First-principles data

At the DFT-r2SCAN level, La$_{4}$PdPS$_{2}$ [P2/m, monoclinic] shows an E$_{f}$ of -1.84 eV atom⁻¹.
At the PET-MAD-S 1.6 (machine-learned potential) level, the (110) surface of Y3Cu4Zn2 [C2/m] (11.6 Å film) shows a surface energy per unit area of 1.31 J m⁻².